Computed values

Cs2GeCl2At2 [I4/mmm], on the lattice of Cs2SnCl2At2; HSE; mean electron mass 0.36 m_e
Fe2Te3 [R-3, #148]; PBEsol+DMFT; theoretical band gap 0.00 eV
Nb4Cr2IrRh [P4/mmm, #123]; r²SCAN; density of states within about 0.2 eV of the Fermi level 0.646 states/eV per atom
Mg2MnPN4 [Fmm2, #42]; r2SCAN-L (remark: doubtful: it includes the strain energy of another functional's geometry); energy of formation -0.80 eV/atom
LiAgIn2Sn2Se8 [Imm2, #44]; HSE; density 5.599 g/cm³; mean distance to the nearest neighbour 2.630 Å; lattice constant a 7.977 Å; lattice constant b 8.001 Å; lattice constant c 11.28 Å; mean distance from the In site to its 6 nearest neighbours 2.753 Å
ordered Rb1.5Na0.5AgBi [Pm, #6]; GGA-PBEsol; energy of formation -0.26 eV/atom
MgCdZn5O7 [R3m]; GGA-PBEsol; volume 12.4 Å³/atom
V3S2Te4 [P3m1, #156], without spin polarization; rev-vdW-DF2; density of states within about 0.4 eV of the Fermi level 0.936 states/eV per atom; energy relative to the ferromagnetic start 21.58 meV per V atom
CeRhIn [P-62m, #189], ε_biax = -1.5% in the (0001) plane; PET-OMat-S (machine-learned potential); energy relative to the unstrained cell 3.415 meV/atom; mean in-plane stress, positive in tension -1.570 GPa
FeNi3 [I4/mmm, #139]; PBEsol+DMFT; theoretical band gap 0.00 eV
CsRbAgAs [P21/m]; revM11; theoretical band gap 5.60 eV
C14H12N2O4 [P-1], -1.6% biaxial strain in the (001) plane; HSE06+D3 (remark: doubtful: the cell may not be fully relaxed); theoretical smallest direct gap 4.236 eV; hole mass (harmonic mean over directions) 4.537 m_e
ZrAu3 [Pmmn], -3% biaxial strain in the (010) plane; GGA-PBEsol; density of states within about 0.2 eV of the Fermi level 0.470 states/eV per atom; energy relative to the unstrained cell 19.22 meV/atom; mean in-plane stress, positive in tension -5.238 GPa
LaLuN2 [P4/mmm]; PET-OMat-S (machine-learned potential); energy of formation -1.49 eV/atom
FeS [P6_3/mmc, #194]; LDA; energy of formation -0.60 eV/atom; vs expt.: FeS (α, iron-rich pyrrhotite): formation enthalpy = -100 kJ/mol
LiMnSbO [Pmma, #51]; r²SCAN; volume 16.6 Å³/atom